With B3LYP-D4/C-PCM, we obtain for the first transition state in the aqueous cleavage of the Hf-O bond of HfF3-OSi(OH)3 (a cluster model of a silicate of Hf) by H2O2 (keeping its O-O bond) (3 further explicit waters, etchant at 1 mol/L, a path on which the metal first binds the new group; at this point: Hf-O forms) a ∠(forming bond, bond to LG) of 72 deg.